First-principles data

Compound & Case & Functional & Remark & Position of the +2/+1 level above the valence-band top of orthorhombic Hf$_{0.5}$Zr$_{0.5}$O$_{2}$ [eV] & Position of the +1/0 level above the valence-band top of orthorhombic Hf$_{0.5}$Zr$_{0.5}$O$_{2}$ [eV] \\
\hline
O vacancy in the interfacial region of orthorhombic Hf$_{0.5}$Zr$_{0.5}$O$_{2}$(100) on amorphous SiO$_{2}$ & 3.0 Å into the amorphous SiO2 from interface 1, at a site bonded to 2 Si & TASK & one site in one model; a metastable level in HSE06; the same calculation in HSE06 missed its lab check & 1.85 & 1.94 \\